Simulation summary

Crystal & Symmetry & System & Theory & E_vac − E_VBM [eV] & expt. \\
\hline
(100) SiC surface & C2/m, no. 12 & 10.0 Å thick layer & GGA-PBEsol & 4.18 & SiC (phase not stated): ionisation energy = 6.46 eV (p-type; sum of electron affinity and band gap) \\
In2Te5 & Cmc2_1, no. 36 & two-dimensional crystal, 2 layers thick & PBE0@PBE & 5.69 & - \\
(010) ordered Cd0.75Zn0.25S0.5Se0.5 surface & Cm, no. 8 & 8.4 Å thick layer & GGA-PBE & 5.84 & - \\
(100) MgPbO2 surface & P4/nmm, no. 129 & 6.0 Å thick layer & GGA-PBEsol & 4.69 & - \\